Computed values

SevenNet-0 (machine-learned potential) gives Li3AgF4 (Im-3m) (remark: doubtful: the cell and its end members may not have kept one structure) an enthalpy of mixing ΔH_mix from the Pm-3m end members AgF and LiF of 139.8 meV/atom.